Calculated properties

Task: estimate the r²SCAN+rVV10 result for the reaction Mg-O + NH3 → Mg-NH2 + H-O of one molecule with one Mg-O bond in CaMgSi2O6 in the amorphous state (lowest found in a search over such bonds) (remark: this method missed its lab check on reaction energies; a learned potential made the glass; the search is unsure in glasses with a metal; the attacked bond doesn't fully break).
Answer: E(product) − E(empty glass) − E(free molecule) 0.18 eV

Q: What does optB88-vdW//rev-vdW-DF2 give for the bond scission of adsorbed PFO that gives PF* and O* on cobalt (0001) (remark: not checked against measurements)?
A: The reaction energy relative to isolated adsorbed species, without coadsorbate interactions is -0.24 eV.

Q: What does RPBE//rev-vdW-DF2 give for the dissociation HCOOH* → COOH* + H* on the Mo(110) surface precovered with 1.1 toluene molecules per nm² (1.75 nm² cell) (remark: not checked against measurements)?
A: The reaction energy relative to isolated adsorbed species, without coadsorbate interactions is -0.53 eV.

Q: What does rev-vdW-DF2 give for the dissociation of cyclo[C(CH3)(SiH2)CHCHCHCH]* into cyclo[C(CH3)(SiH)CHCHCHCH]* and H* on Sc/Si-terminated ScSi(010) (c < a < b setting) (remark: not checked against measurements)?
A: The reaction energy relative to isolated adsorbed species, without coadsorbate interactions is -0.10 eV.